Calculated properties

## (0001) face of beta-Si₃N₄ carrying 6.0 NH₂ and 6.0 NH groups per square nanometer, etch step (*N)2(*NH)Si(OCH3) + HF(g) + H2O(g) → (*N)2(*NH)SiF + CH3OH(g) + H2O(g) (HF replacing OCH3, with H2O as the proton's relay), simulation box with 1.50 nm² in-plane area
r2SCAN+rVV10 results
length of the new Si-F bond in the product: 1.61 Å

## H-terminated Si(100)-(2×1), one H per dimer atom, etch step (*Ge)(*Si)(*SiH)SiH + F2(g) → (*Ge)(*Si)SiHF + *SiHF (F2 breaking the Si-Si dimer bond; Ge in place of one of the site's Si neighbours), periodic surface cell, 1.18 nm² in area
r2SCAN+rVV10 results
length of the new Si-F bond in the product (shorter of two): 1.60 Å
length of the new Si-F bond in the product (longer of two): 1.60 Å

## a-SiO₂, surface OH number density = 4.1 per nm², etch step (*O)3Si(OH) + HF(g) + H2O(g) → (*O)2SiF(OH) + *OH + H2O(g) (HF breaking the Si-O back bond, with H2O as the proton's relay), site with one Si atom initially bonded to four O atoms (1.59, 1.61, 1.64, 1.65 Å), 1.45 nm² surface cell
r2SCAN+rVV10 results
remark: one patch of a glass that a learned potential made; one site of one small amorphous model; the surface is metastable, as it has a lower form
length of the new Si-F bond in the product: 1.58 Å
length of the new O-H bond in the product: 0.97 Å